Simulation summary

Formula  System  Functional  Remark  Isotropic hyperfine interaction constant of the ¹⁷O nucleus [MHz]  Oxygen-17 principal hyperfine parameter A of smallest magnitude [MHz]  Oxygen-17 principal hyperfine parameter A of intermediate magnitude [MHz]  ¹⁷O HFC tensor principal value of greatest magnitude [MHz]
low-density a-InGaZnO4 (ρ = 5.24 g/cm³)  O atom (neighbours Ga at 1.85 Å (which has 3 O), Zn at 2.02 Å (4 O), In at 2.03 Å (4 O); 3.4 Å from the defect) at an O vacancy (charge +1; the missing O was bonded to 2 In, 1 Ga and 1 Zn; nearest metals Ga at 1.8 Å, Zn at 2.3 Å, In at 2.4 Å, In at 3.1 Å and Ga at 3.7 Å)  LAK on r2SCAN geometries  not checked against measurements; a learned potential made the glass; this form is never the stable one in HSE06  -69.2  -60.3  -61.2  -86.0